DFT results

Task: estimate the PBE0 result for BaO3 in Aea2.
Answer: calculated band gap 5.08 eV